TASK on r2SCAN geometries run on Ce-doped In2O3 (Ia-3, 6.25% of In sites substituted, 1.9×10²¹ cm⁻³), charge-neutral periodic doping, site bonded to 6 oxygen atoms, cell fixed to the undoped r2SCAN lattice, dopant site symmetry 2, no spin-orbit interaction (remark: not checked against measurements; another form is close in energy, and other methods may prefer it; dopant states pin the Fermi level, so the carrier count is an estimate) finished: share of the conduction band edge on Ce = 0.8 %, spin splitting of the conduction band edge (minority minus majority) = 0.008 eV